Calculated properties

Cd2Ti2P3Cl3 (C2/m) by SevenNet-0+D3(BJ) (machine-learned potential) -> ΔH_f -0.8 eV atom⁻¹
InBeN (P21/c) by PBE+D4 (remark: doubtful: it includes the strain energy of another functional's geometry) -> ΔH_f -0.4 eV atom⁻¹
Pt₃In₅Al (P3m1, no. 156) by PW91 (remark: doubtful: it includes the strain energy of another functional's geometry) -> ΔH_f -0.5 eV atom⁻¹
TaWS₄ (P6̄m2, no. 187) by SevenNet-0 (machine-learned potential) (remark: doubtful: it includes the strain energy of another functional's geometry) -> ΔH_f -0.9 eV atom⁻¹
MgCd₂Te₃ (P3m1, no. 156) by PBE+D3 -> ΔH_f -0.6 eV atom⁻¹
CsCoNiF₆ (Imma, no. 74) by PBE+U -> ΔH_f -2.5 eV atom⁻¹
aluminum tantalate (Cmmm, no. 65) by DFT-PBEsol -> ΔH_f -3.0 eV atom⁻¹
NaLaBiI (P4/mmm, no. 123) by PBE+D3(BJ) -> ΔH_f -1.2 eV atom⁻¹